Computed values

amorphous SiO2 with 4.1×10¹⁴ OH/cm², reaction O-H* + MoCl5 → O-MoCl4* + HCl, 1.45 nm² surface unit cell, gas-phase pressure of 10 Pa
functional: transition-state theory on optB88-vdW//r2SCAN+rVV10
remark: r2SCAN+rVV10 missed its lab check on sticking probabilities; a lower path may exist; one patch of a glass that a learned potential made; the slab has a lower form
Arrhenius activation energy of the reaction from the adsorbed state at 250 °C: 0.50 eV
log10 k_fwd (k_fwd in s⁻¹, adsorbed reactant) at 250 °C: 8.4
log10(k_rev/s⁻¹) at 250 °C: 9.5
decadic logarithm of the reaction probability per incident molecule at 250 °C: 0.0